DFT results

[GGA-PBE] ZrGeSi4N8 in Pm: mean Ge–neighbor distance (4 nearest neighbors) = 1.842 Å, mean Zr–neighbor distance (4 nearest neighbors) = 2.001 Å